Calculated properties

crystal	space group	system	functional	remark	result
trigonal Nb2Mo2S7Se	P3m1	-	GFN1-xTB (tight binding)	doubtful: it relaxed to a cell whose proportions differ from the given one's by over 8%	average DOS within approximately ±0.4 eV of the Fermi level 0.500 states/eV per atom
rhombohedral As8Te3	R-3m	-3% equibiaxial strain in (0001)	BEEF-vdW	-	average DOS within approximately ±0.4 eV of the Fermi level 0.236 states/eV per atom
orthorhombic Nb6MoNi5	Immm	-	mTASK	-	average DOS within approximately ±0.4 eV of the Fermi level 1.035 states/eV per atom
orthorhombic CuIrAl10	Pmmm	+2.25% [010]/[001] shear strain	v2-sregTM	-	average DOS within approximately ±0.4 eV of the Fermi level 0.333 states/eV per atom
tetragonal IrPdNi4Ge4Si2	I4mm	+1.6% equibiaxial strain in (100)	DFT-PBEsol	-	average DOS within approximately ±0.4 eV of the Fermi level 0.490 states/eV per atom; strain energy 5.577 meV/atom; mean in-plane stress σ∥ (positive = tensile) 4.037 GPa
orthorhombic VCo4Ga3	Cmcm	-	DFT-PBEsol	-	average DOS within approximately ±0.4 eV of the Fermi level 0.747 states/eV per atom; spin polarization P close to the Fermi level 29.10 %; largest local magnetic moment (spin contribution) 0.547 μB; energy relative to the ordered I4/mmm structure 21.48 meV/atom
rhombohedral Sc2TeSe	R3m	ordered R3m structure with 40% unlike-atom pairs	DFT-PBEsol	-	average DOS within approximately ±0.4 eV of the Fermi level 0.454 states/eV per atom
monoclinic Ni4In3Sn3	P2/c	-	DFT-HSE06	-	average DOS within approximately ±0.4 eV of the Fermi level 0.292 states/eV per atom
orthorhombic LuPdAl	Pnma	+3% uniaxial deformation along [001]	DFT-PBEsol	-	average DOS within approximately ±0.4 eV of the Fermi level 0.483 states/eV per atom; strain energy 4.185 meV/atom; uniaxial stress σ (positive in tension) 2.499 GPa
orthorhombic ScMnSi	Pnma	-	MVS	-	average DOS within approximately ±0.4 eV of the Fermi level 0.652 states/eV per atom; largest local magnetic moment (spin contribution) 3.200 μB
cubic Mo2ZnO4	Fd-3m	+1.5% uniaxial deformation along [110]	mBEEF	-	average DOS within approximately ±0.4 eV of the Fermi level 0.501 states/eV per atom
monoclinic BaSrCa2Zn4Si4	C2/m	-	DFT-PBEsol	doubtful	average DOS within approximately ±0.4 eV of the Fermi level 0.273 states/eV per atom